- cubic Sc2O3 (space group Ia-3), Mg on Sc's site, charge -1, on the Sc site with 6 O at 2.12 Å, atom: Sc with 6 O at 2.08 to 2.17 Å, 3.2 Å from the defect: PBEsol ΔSCF on r²SCAN geometries (remark: such values missed their lab check, which had only other elements) Sc 2p core-level shift relative to the same site in the perfect crystal -0.31 eV, Sc 2p binding energy minus its site-averaged value in the defect-free lattice -0.33 eV